Calculated properties

| Formula | Space group | Case | Functional | Remark | Result |
|---|---|---|---|---|---|
| CoCuAl2 | Imm2 | - | HSEsol | without LO-TO splitting | highest zone-center phonon frequency 407 cm⁻¹ |
| ScBr2Cl | P1 | - | PET-OMat-S+D3(BJ) (machine-learned potential) | - | lowest optical phonon at the zone centre (negative if imaginary) 54.56 cm⁻¹ |
| tetragonal PdNi₂Tl intermetallic | P4/mmm, no. 123 | - | MACE-MPA-0 (machine-learned potential) | - | formation energy 0.1 eV per atom |
| rhombohedral Zn₃CdSi₂O₈ | R3̄m, no. 166 | - | r²SCAN | - | calculated smallest direct gap 2.774 eV |
| Hf2ZrAu3Ag3Zn3 | Imm2 | - | DFT-LDA | - | density of states within about 0.4 eV of the Fermi level 0.397 states/eV per atom |
| Ba2Ca2P2O | I4/mmm | - | vdW-DF2 | - | volume 27 Å³ per atom |
| M'-LuTaO4 | P2/c | - | RS-DDH | - | calculated smallest direct gap 6.628 eV |
| tetragonal rubidium indium sulfide (RbInS₂) | I4/mcm, no. 140 | - | optB88-vdW | - | hole mass (harmonic mean over directions) 0.781 m_e |
| cubic cesium hexafluoroplatinate(IV) | Fm3̄m, no. 225 | - | rev-vdW-DF2 | doubtful: it includes the strain energy of another functional's geometry | formation energy -2.3 eV per atom |
| Ga2AlBP4 | Amm2 | -4.5% uniaxial strain along [010] | MACE-MPA-0 (machine-learned potential) | - | volume 18 Å³ per atom |
| tetragonal gold arsenide (AuAs) | I4/mmm, no. 139 | - | RPA@r2SCAN | - | formation energy 0.2 eV per atom |
| YV2Sn2 | I4/mmm | on the lattice of YV2Ge2 | HSE | - | density of states within about 0.2 eV of the Fermi level 0.308 states/eV per atom |